Calculated properties

r2SCAN+rVV10 run on planar-constrained hexagonal h-Al₀.₇₅Sc₀.₂₅N doped with Si on 6.25% of cation sites and charge-balanced by 2.08% cation vacancies, zero pressure, one Al₃₂Sc₁₂Si₃N₄₈ SQS finished: effective coordination of N atoms = 4.3, mean bond length at N sites = 1.973 Å
B3LYP-D4/C-PCM run on IM2 (aqueous Y–O cleavage by HF₂⁻, YF₂(H₂O)-OY(OH)₂(H₂O) cluster model of Y₂O₃), 3 further explicit waters, etchant at 1 mol/L, a path on which the metal first binds the new group; at this point: with the bond whole and a new group other than water on the metal finished: length of the Y–O bond to the leaving group = 2.320 Å